Simulation summary

C segregant at the Σ3 (111)[1-10] STGB in bcc Ta, one solute atom per 0.76 nm² / DFT (r2SCAN) (remark: this method missed its lab check) / lowest segregation energy, referenced to an interstitial site in bulk Ta (negative values favour segregation): -0.82 eV